Br3 Cl2 In3 Tl2 (Cm) by HSE06 (remark: doubtful: it includes the strain energy of another functional's geometry) → excess enthalpy over a mechanical mixture of C2/m Tl5Cl2Br3 and C2/m In5Cl2Br3 0.468 meV/atom